With HSE06, we obtain for Sn adatom on freestanding monolayer 1T-SnS2 (remark: depends on the cell's size; not checked against measurements) a binding energy of the free neutral atom to the sheet (positive if bound) of 2.17 eV.

Calculations on the reaction O-H* + Hf(MeCp)2Me(OMe) → O-Hf(MeCp)2(OMe)* + CH4 (Hf(MeCp)2Me(OMe) = methoxo(methyl)bis(methylcyclopentadienyl)hafnium) at a full inhibitor layer of trimethoxy(propyl)silane (bound by Si(nPr)(OMe)3 + H* → SiC5H13O2* + CH4O; 2.5 per nm²), less one molecule per cell, on a-HfO2 (6.7 OH/nm²) (1.19 nm² supercell, gas pressure 10 Pa) with transition-state theory on rev-vdW-DF2//r2SCAN+rVV10 (remark: not checked against measurements; a spectator ligand has slipped on or left its metal; one patch of a glass that a learned potential made; with estimated vibrations) yield a log₁₀ of the net reaction rate per surface site (s⁻¹) at 150 °C, side reactions ignored of -17.4, a log₁₀ of the net reaction rate per surface site (s⁻¹) at 250 °C, side reactions ignored of -15.0 and a log₁₀ of the net reaction rate per surface site (s⁻¹) at 350 °C, side reactions ignored of -13.4.

Calculations on the reaction C2H3O2* + H2O → AcOH + OH* at a full inhibitor layer of acetic acid (bound by AcOH → C2H3O2* + ½ H2; 5.6 per nm²) on bare TiN(100) (1.78 nm² cell, gas at 10 Pa) with transition-state theory on r2SCAN+rVV10 (remark: this method missed its lab check on layers' densities and losses; a higher saddle may lie on the way; the saddle may be that of another motion; the top comes before the co-reactant splits) yield an activation energy for reaction out of the adsorbed state from the Arrhenius equation at 250 °C of 1.35 eV, a log10 of the attempt frequency for reaction from the adsorbed state in s⁻¹ at 250 °C of 12.7, a base-10 logarithm of the unimolecular rate constant from the adsorbed state in s⁻¹ at 250 °C of -0.3, a lg(k_rev/s⁻¹), T = 250 °C of 11.5 and a log10 of the reaction probability per impingement at T = 250 °C of -12.7.

Calculations on V_O+NH near the interface of amorphous HfO2 on amorphous In2O3 (6.5 angstroms inside the In2O3 (amorphous) from interface 1) with HISS (remark: one site in one model; a lower structure may be missing; not checked against measurements) yield a binding energy relative to an isolated NH radical (positive if bound) with the Fermi level at the conduction band minimum of amorphous In2O3 of 4.49 eV.

Calculations on the chlorine-oxygen pair (Cl_O–O_i) in sapphire (aluminum(III) oxide) (C1 geometry, q = +1) with PBEsol at r2SCAN's lattice (remark: the structure may be metastable in r2SCAN) yield a length of the defect's O-O bond of 1.416 Å.

With ωB97M-V/SMD//B3LYP-D4, we obtain for the two-HF pathway for Hf–O cleavage in the Hf(OH)3-OHf(OH)3 model of HfO2 in aqueous solution (reactants plus 3 explicit H2O, preformed etchant complex conc. 1 M, incoming group attaches to the metal first) (remark: this method missed its lab check; the change with temperature is unreliable; the metal has fewer neighbors than in many solids, so may react far more easily than its film; the metal may hold too few waters; ωB97M-V's barriers on metals are below measured ones; forms with a further bridge, which can be much lower, were left out) an effective activation Gibbs energy at 80 °C (maximum rise above the lowest preceding minimum, reactants included) of 62.4 kJ mol⁻¹ and a log10(k_Eyring/s⁻¹) per bond at 80 °C with 1 mol/L pre-associated etchant of 3.6.

With PBEsol on r2SCAN+rVV10 geometries, we obtain for a perovskite cell of 8 SrTiO3 units with co-substitution of 4 Sr by La and 4 Ti by Ga (one special quasirandom structure, stress-free, space group P1, pseudo-cubic axes ordered a ≤ b ≤ c) (remark: not checked against measurements) a site-averaged aa component of the O Born effective charge tensor of -2.77 e, an average Z*bb(O) of -2.77 e and an average Born effective charge of O along the c axis of -2.83 e.

Calculations on an O atom (bonded to 2 In and 1 Zn; 3.38 Å from the defect) at an O vacancy holding one H (charge -1; as H on metal; the missing O was bonded to 3 In; nearest metals In at 1.4 Å, In at 2.1 Å, In at 2.3 Å, Zn at 2.9 Å and Zn at 3.3 Å) in amorphous In-Ga-Zn oxide (In:Ga:Zn = 4:2:3) with LAK on r2SCAN geometries (remark: such values missed their lab check; a learned potential made the glass; it may ionize in a larger cell; metals trap two of the electrons, and in HSE06 such forms are almost never as stable as charge +1) yield a C_Q(¹⁷O) of 4.42 MHz.

With HSE06, we obtain for an oxygen–zirconium divacancy (VO–VZr) in monoclinic zirconium(IV) oxide [P21/c] (charge -3, spin 1/2, on the O site with 3 Zr at a mean 2.09 Å, about C1 symmetry, nucleus: Zr with 6 O at 2.05 to 2.27 Å, 3.43 Å from the atom with the most spin) (remark: hardly checked against measurements for such a metal; much of the isotropic part may be the PAW potential's error; the isotropic part is numerically unsure by about 3 MHz; the orbital term is left out, and may be large; the isotropic part lacks core polarization) a ⁹¹Zr Fermi contact term A_iso of -56.7 MHz.

Calculations on an O atom (bonded to 3 Ga; 3.37 Å from the defect) at an O vacancy holding two H (charge +2; as one H on metal and a hydroxyl; the missing O was bonded to 1 Ga and 3 Zn; nearest metals Ga at 1.9 Å, Zn at 1.9 Å, Zn at 2.1 Å, Zn at 2.8 Å and Zn at 3.3 Å) in amorphous Ga-Zn oxide (Ga:Zn = 1:2) with LAK on r2SCAN geometries (remark: such values missed their lab check; a learned potential made the glass) yield a C_Q(¹⁷O) of 4.84 MHz.

With r2SCAN+rVV10, we obtain for a short-circuited Ir(001)/BaTiO3(001)/Ir(001) capacitor with a tetragonal P4mm film (16 cation planes thick, ending in TiO2 below and BaO above, fcc Ir strained to fit the film, abrupt single-domain model) (remark: not checked against measurements; carriers spilled into the film in r2SCAN+rVV10, so barriers and fields reflect a pinned band edge, not the interface) a difference in average electron barrier height of the two interfaces (polarization up minus down) of 0.86 eV and a first-order estimate of the voltage applied to the top electrode for equal stability of both polarities of 1.03 V.

With optB88-vdW//rev-vdW-DF2, we obtain for PF3 on the (110) surface of molybdenum (remark: the same calculation in rev-vdW-DF2 missed its lab check on binding energies) a harmonic ΔG_ads at 200 °C, 10 Pa of -0.28 eV, a harmonic ΔG_ads at 300 °C, 10 Pa of -0.03 eV and a harmonic ΔG_ads at 400 °C, 10 Pa of 0.21 eV.

With PBEsol + Landauer transport, we obtain for substitutional Cl on Ti sites at the (101) twin boundary in C54 TiSi2 (2.49 solute atoms per nm², with a the shortest axis and c the longest) (remark: the same calculation in r2SCAN missed its lab check on pure metals' clean boundaries; may not be converged) a change in specific resistance relative to the clean grain boundary of 1.11 fΩ m², a resistance–area product (RA) of 2.08 fΩ m², a mean reflection coefficient for electrons of 57.2 % and a Landauer–Büttiker conductance per unit area of 0.2751 ×10¹⁵ S/m².

With r2SCAN+rVV10 with PBEsol's Born charges and ε∞, we obtain for Al-substituted rutile TiO2 (16-f.u. supercell, 2 Al_Ti, 1 oxygen vacancy) (film orientation: (101), biaxial strain: -1%, configuration: lowest-energy found, space group: P1, axes: ideal rutile, single domain, T: 0 K, strain fixed) (remark: this method missed its lab check; the rutile cell can't hold a distortion that may lower it; for one orientation of the dopants; the cell is polar, so this may be a frozen ferroelectric's response; undoped rutile TiO2 comes out much too soft) an out-of-plane dielectric constant between fields of ±1 MV/cm of 174, an out-of-plane induced polarization at 1 MV/cm (stiffer sense) of 14.29 μC/cm² and an ESD (1 MV/cm, field normal to film, stiffer sense) of 5.76 J/cm³.

Calculations on an N atom (bonded to H and 2 C) of intact adsorbed imidazole on dried amorphous SiO2, with strained, exposed Si and 1.4 free OH per nm² (coverage 0.69 per nm²) with PBEsol ΔSCF on r2SCAN+rVV10 geometries (remark: its lab check passed, but had no case like this; one small patch, and a learned potential made the glass; the surface is metastable, as it has a lower form) yield a N 1s BE (vs. E_vac of the adsorbate-free surface, one-point calibration to experiment) of 408.50 eV.

With rev-vdW-DF2, we obtain for the band of the N-C stretch of CH3 bonded to N (mixed with the C-C stretch of CH3 bonded to C; 2 modes per cell) at the reacting site after the step Si-H* + Hf(NEtMe)4 → Si-Hf(NEtMe)3* + HNEtMe on hydrogen-terminated silicon (100)-(2×1) with one hydrogen atom at each end of every dimer (A_cell = 1.2 nm²) (remark: not checked against measurements; the product may have lower forms) an IR band intensity per simulation cell (electric field along the surface normal) of 6.0 km/mol.

Calculations on CCHCH2CHCCH2CH2CO* dissociation to CCHCH2CHCCHCH2CO* + H* at the (111) surface of iridium with harmonic transition-state theory on r2SCAN+rVV10//rev-vdW-DF2 (remark: the same calculation in rev-vdW-DF2 missed its lab check on barriers) yield a log10(kf/s⁻¹) at 200 °C of 4.1, a log10(kf/s⁻¹) at 300 °C of 5.7, a log10(kf/s⁻¹) at 400 °C of 6.8 and a log10 of the reverse reaction rate per site in s⁻¹ at unit coverages and 300 °C of 3.0.

Calculations on the gas-phase dissociative electron attachment e⁻ + SnH2Et → SnHEt⁻ + H with B2GP-PLYP-D3(BJ)//ωB97X-D3(BJ) (remark: not checked against measurements) yield a minimum energy thermochemically required for the reaction at 0 K of 0.98 eV.

With ωB97M-V//ωB97X-D3(BJ), we obtain for gaseous B(PH3) (name: (phosphine)boron) (remark: a ground state's spin is unsure) an E(cation, optimized) − E(cation, neutral geometry) of -0.29 eV and a ΔE_relax (anion, neutral geometry → anion geometry) of -0.32 eV.

With r²SCAN, we obtain for the fluorine-hydrogen pair (F_i–H_i) in CaF2 (calcium difluoride) [Fm-3m] (most stable configuration of each charge state) (remark: not checked against measurements) an algebraically smallest eigenvalue of Pij, the elastic dipole tensor, in the 0 charge state (positive if the crystal expands) of 3.1 eV, a second-largest principal component of the elastic dipole tensor for charge state 0 (positive if the defect expands the lattice) of 6.4 eV and a largest eigenvalue of the defect force-dipole tensor at charge 0 (positive when the defect expands the lattice) of 6.4 eV.

Calculations on a substitutional nitrogen impurity at the oxygen site (NO) in InGaZnO4 (indium gallium zinc oxide) [P2/m] (Ga and Zn ordered in rows, charge +1, spin 1, on the O site with 2 Ga and 2 Zn at a mean 1.99 Å, about Cs symmetry, nucleus: In with 6 O at 2.15 to 2.25 Å, 3.12 Å from the atom with the most spin) with PBEsol on HSE06 geometries (remark: this charge is never the stable one; the isotropic part lacks core polarization) yield an isotropic part of the ¹¹⁵In hyperfine interaction of -23.5 MHz and a ¹¹⁵In anisotropic HF coupling A_aniso (A∥ = A_iso + 2A_aniso) of -0.05 MHz.

Calculations on CH3N(CH3)CHCH2 adsorbed on the (010) surface of NiSi with mixed Ni/Si termination (lattice parameters b < a < c) with rev-vdW-DF2 yield a ΔZPE of adsorption of 0.06 eV, an adsorbate net charge from Bader charge analysis of -1.12 e, a change in work function due to adsorption of one adsorbate per 1.16 nm² of -0.91 eV and a highest harmonic wavenumber of the adsorbate of 3036 cm^-1.

With r²SCAN, we obtain for H_i point defect near the interface of a-Al2O3 on a-InGa3Zn2O8 (1.5 Å from interface 2 in a-InGa3Zn2O8, bonded to 1 O for q = +1 and to 1 Al + 1 Zn for q = -1, EF at the VBM of a-InGa3Zn2O8, relative to H2 molecules) (remark: one site in one model; not checked against measurements) a defect formation energy E_f for q = +1 of -2.22 eV and a defect formation energy E_f for q = -1 of 3.20 eV.

With PBE0-D3(BJ), we obtain for the gas-phase reaction Al(OH)2 → Al(OH) + OH (remark: not checked against measurements) a bond strength as the dissociation enthalpy at T = 298 K of 331.0 kJ mol⁻¹ and a ΔS_rxn at 298 K and 1 bar of 138 J/(mol K).

Calculations on CH3CH2C(O)CHCHCHCH* dissociation to CH3CHC(O)CHCHCHCH* + H* at the (111) surface of nickel with RPBE//rev-vdW-DF2 yield an activation energy from the adsorbed reactant of 0.56 eV.

Calculations on a slab model of the orthorhombic Pca21 Hf0.5Zr0.5O2 (100) surface (free-standing, 4 cation layers) (2 H2O adsorbed for every 26 Å² of each face, alternately stacked Hf and Zr planes, polar direction parallel to c) with HSE06 on r2SCAN+rVV10 geometries (remark: not checked against measurements; sensitive to the arrangement of H; the k-mesh can miss a band edge) yield an IP of the P+ surface of 6.90 eV, an ionization potential (IP) of the negative polar face of 7.20 eV, an electron affinity (positive polarization face) of 1.18 eV, an electron affinity of the negative polar surface of 1.48 eV and a theoretical band gap Eg (counting any surface states) of 5.72 eV.

Calculations on phosphorus substituting for nitrogen at the 180-degree domain wall on (21-30) in wurtzite AlN (kinked IDB*, kink spacing 2½ cells, migrating by kink motion, charge state 0, one defect per 82 Å² of wall) with LDA on r2SCAN+rVV10 geometries (remark: not checked against measurements) yield an absolute domain-to-domain energy difference of the defect of 0.000 eV.

With RPBE, we obtain for the iridium self-interstitial (Ir_i) in IrSi (iridium monosilicide) [Pnma] (remark: the same calculation in r2SCAN missed its lab check on diffusion in compounds; the perfect crystal would probably distort at 0 K; the crystal distorts easily, so it may depend on the cell) an Em along b of 1.70 eV.

Calculations on the association of the [Fe(H2O)6]²⁺ and C6H5O7³⁻ ions in water to form [Fe(C6H5O7)(H2O)3]⁻ with loss of 3 H2O (ligand, in any protonation state: citrate) with ωB97M-V/SMD//B3LYP-D4 with no outer waters (remark: this method missed its lab check; the method's mean absolute error on like measurements is 8.1 log units) yield a log10 of the stability constant at 25 °C of 19.3 and a standard Gibbs free energy of reaction at 25 °C of -110.4 kJ mol⁻¹.

Calculations on polar orthorhombic (Pca21) ZrO2 with Tm on 12.5% of the cation sites and compensating vacancies on 3.12% of the O sites (stress-free, one quasi-random Zr28Tm4O62 cell, single domain, axis 1 the long one and 3 along the polarization as counted from fluorite) with r²SCAN (remark: not checked against measurements; the polar phase is strongly distorted) yield a piezo coefficient d31 of 0.7 pm/V, a piezo coefficient d32 of -1.9 pm/V, a piezo coefficient d15 of 5.3 pm/V and a piezo coefficient d24 of 20.3 pm/V.

Calculations on a regular Si-Si bond near the interface of SiO2 on Si(001) (model 3) (1.6 Å into the Si from interface 1, at a site bonded to 1 O + 3 Si) with HSE06 (remark: one site in one model; this method missed its lab check) yield a U_eff (q = +1) of -0.88 eV.

With r²SCAN, we obtain for interstitial Cu atom at an intrinsic stacking fault (ISF) on (111) in GaSb (gallium(III) antimonide) [F-43m] (defect charge of +1) a Bader charge on Cu at the most stable fault site of 0.08 e, a d_min(Cu–X) at the minimum-energy site in the fault, X = any neighbouring atom of 2.586 Å, a Bader charge of Cu far from the fault of 0.10 e and a shortest interatomic distance to Cu at a site far from the fault of 2.588 Å.